* amorphous SiO2 with 4.1 OH per nm², reaction O-H* + O-PO(OMe)2* → (O)2PO(OMe)* + MeOH (later ligand exchange; following O-H* + PO(OMe)3 → O-PO(OMe)2* + MeOH; the grafted P is bonded to one O of the surface), 1.45 nm² cell: r²SCAN+rVV10 (remark: this method missed its lab check on barriers; one patch of a glass that a learned potential made) E_a 2.25 eV, E_a,rev (from adsorbed products) 1.77 eV